According to HSE06 hybrid DFT, SnHfO4 (space group C2/c) has a lattice thermal conductivity along the most conductive direction at 300 K from the Boltzmann transport equation with HSE06 of 6.82 W/m·K.
According to HSE06 hybrid DFT, Mo2O3 (space group P-31c) (temperature: 300) (remark: without scattering by spins, k-mesh untested) has a lattice thermal conductivity along the most conductive direction at 300 K from the Boltzmann transport equation with HSE06 of 13.34 W/m·K, a κ_L,avg (300 K, isotopically pure, BTE, HSE06) of 6.93 W/m·K, a BTE-calculated a-axis lattice thermal conductivity κ_L at T = 300 K at the HSE06 level of 3.49 W/m·K, a BTE-calculated LTC along the b axis at 300 K using HSE06 of 3.49 W/m·K and a HSE06 κ_ph(300 K) along the crystallographic c axis from the Peierls–Boltzmann equation of 13.34 W/m·K.